We ran PBE0 on rhombohedral zinc hexafluorostannate (R$\bar{3}$, no. 148) and found that its magnetic moment is 0.0 μB per atom.
When CuAlS2 (P-4m2) is calculated with HSE06+D3, the magnetic moment is 0.0 μB per atom.
When inverse perovskite lithium strontium hydride is calculated with r²SCAN, the magnetic moment is 0.0 μB per atom.
When cubic CInRh$_3$ (Pm$\bar{3}$m, no. 221) is calculated with r²SCAN, the magnetic moment is 0.0 μB per atom.
We ran r2SCAN+rVV10 on monoclinic F$_5$RbSn$_2$ (P2$_1$/m, no. 11) and found that its magnetic moment is 0.0 μB per atom.
We ran r²SCAN on tetragonal Gd$_5$Ni$_3$ (I4/mcm, no. 140) and found that its magnetic moment is 4.8 μB per atom.
We ran BEEF-vdW on Pa2C2BrCl (P4mm) and found that its magnetic moment is 0.0 μB per atom.
When monoclinic Ga$_9$Rh$_2$ (Pc, no. 7) is calculated with r²SCAN, the magnetic moment is 0.0 μB per atom.